Computed values

Compound; Symmetry; System; Method; Remark; Δρ⊥/ρ0 (orbital, averaged over three axes, Bλ = 100 T·nm) [%]; Δρ⊥/ρ0 (orbital, averaged over three axes, Bλ = 1000 T·nm) [%]; Orbital Δρ/ρ (B ∥ I, three-axis average, Bℓ = 100 T nm) [%]; Orbital Δρ/ρ (B ∥ I, three-axis average, Bℓ = 1000 T nm) [%]
hexagonal ScCuSi; P-62m; at the r2SCAN equilibrium geometry; PBEsol + Boltzmann transport with a constant mean free path; not checked against measurements; 1.7; 54; 0.65; 13